{"compound": "Sr₃Al₂MoO₉", "space_group": "P3̄m1", "method": "r²SCAN + spin-orbit coupling", "intrinsic Seebeck coefficient at 900 K with DOS scattering [uV/K]": 192}
{"compound": "AISe (AgInSe₂)", "space_group": "R3m", "method": "r²SCAN + spin-orbit coupling", "remark": "The undoped crystal's own electrons and holes change the coefficient by 10 μV/K or more up to 10²⁰ per cm³ at 300 K, up to 10²¹ at 600 K and up to 10²¹ at 900 K, and the second set's often at heavier doping and lower temperature too. Those values, of which some even have their sign reversed, hang on the overlap, and on giving electrons and holes the same relaxation time. r2SCAN can close a real gap. HSE06 gives these bands no gap", "intrinsic Seebeck coefficient at 300 K with DOS scattering [uV/K]": -49, "intrinsic Seebeck coefficient at 600 K with DOS scattering [uV/K]": -81, "intrinsic Seebeck coefficient at 900 K with DOS scattering [uV/K]": -80}
{"compound": "CaBe₂As₂", "space_group": "P3̄m1", "method": "r²SCAN + spin-orbit coupling", "remark": "The undoped crystal's own electrons and holes change the coefficient by 10 μV/K or more up to 10¹⁸ per cm³ at 900 K, and the second set's often at heavier doping and lower temperature too. Those values hang on the gap, and on giving electrons and holes the same relaxation time. r2SCAN usually makes a gap too narrow. HSE06 gives these bands a gap of 1.14 eV", "intrinsic Seebeck coefficient at 600 K with DOS scattering [uV/K]": 653, "intrinsic Seebeck coefficient at 900 K with DOS scattering [uV/K]": 417}
{"compound": "RuSbP", "space_group": "Pmn21", "method": "HSE06 + spin-orbit coupling", "intrinsic Seebeck coefficient at 300 K with DOS scattering [uV/K]": -266, "intrinsic Seebeck coefficient at 600 K with DOS scattering [uV/K]": -91, "intrinsic Seebeck coefficient at 900 K with DOS scattering [uV/K]": -76}
{"compound": "Sr₅Ca₃Si₄", "space_group": "Pm", "method": "HSE06 + spin-orbit coupling", "intrinsic Seebeck coefficient at 600 K with DOS scattering [uV/K]": -685, "intrinsic Seebeck coefficient at 900 K with DOS scattering [uV/K]": -464}
{"compound": "AlB2-type hafnium diboride", "method": "HSE06 + spin-orbit coupling", "intrinsic Seebeck coefficient at 300 K with DOS scattering [uV/K]": -3, "intrinsic Seebeck coefficient at 600 K with DOS scattering [uV/K]": -4, "intrinsic Seebeck coefficient at 900 K with DOS scattering [uV/K]": -5}
{"compound": "rock-salt yttrium monoarsenide", "method": "HSE06 + spin-orbit coupling", "intrinsic Seebeck coefficient at 300 K with DOS scattering [uV/K]": -9, "intrinsic Seebeck coefficient at 600 K with DOS scattering [uV/K]": -14, "intrinsic Seebeck coefficient at 900 K with DOS scattering [uV/K]": -16}
{"compound": "BiScO₄", "space_group": "Cmmm", "method": "HSE06 + spin-orbit coupling", "intrinsic Seebeck coefficient at 900 K with DOS scattering [uV/K]": -1016}
{"compound": "Y₂CuInS₄", "space_group": "Cmcm", "method": "r²SCAN + spin-orbit coupling", "remark": "The undoped crystal's own electrons and holes change the coefficient by 10 μV/K or more up to 10¹⁸ per cm³ at 900 K, and the second set's often at heavier doping and lower temperature too. Those values hang on the gap, and on giving electrons and holes the same relaxation time. r2SCAN usually makes a gap too narrow. HSE06 gives these bands a gap of 1.35 eV", "intrinsic Seebeck coefficient at 600 K with DOS scattering [uV/K]": 62, "intrinsic Seebeck coefficient at 900 K with DOS scattering [uV/K]": -53}
{"compound": "Tl2PbZrSe4", "space_group": "C2/c", "method": "HSE06 + spin-orbit coupling", "intrinsic Seebeck coefficient at 600 K with DOS scattering [uV/K]": 160, "intrinsic Seebeck coefficient at 900 K with DOS scattering [uV/K]": 151}
{"compound": "Ga₄SnSb₂Te", "space_group": "I4̄2m", "method": "HSE06 + spin-orbit coupling", "intrinsic Seebeck coefficient at 600 K with DOS scattering [uV/K]": -513, "intrinsic Seebeck coefficient at 900 K with DOS scattering [uV/K]": -342}
{"compound": "CuIn₃P₂Te₂", "space_group": "P4̄m2", "method": "HSE06 + spin-orbit coupling", "intrinsic Seebeck coefficient at 600 K with DOS scattering [uV/K]": -568, "intrinsic Seebeck coefficient at 900 K with DOS scattering [uV/K]": -378}